| Crystal | Case | Method | Remark | E<sub>B</sub>(Ni 2p3/2) (E<sub>F</sub> = 0, calibrated to one experimental line) [eV] |
|---|---|---|---|---|
| bare, unpassivated NiSi(010) (space group No. 62, Pnma setting, b shortest) | surface Ni atom (bonded to 5 Si, and to I of the adsorbate; 0.1 Å above the adsorbate-free surface's top heavy atom) beside reacted TiI4 (split into I2Ti (on Ni and Si), I (on Si) and I (on Ni)), adsorbed at an areal density of 0.89/nm² | RPBE ΔSCF on r²SCAN+rVV10 geometries | its lab check passed, but had no case like this; the thin slab distorts; the surface is metastable, as it has a lower form; its calibration, in a metal, may not carry over; other products may be lower | 852.81 |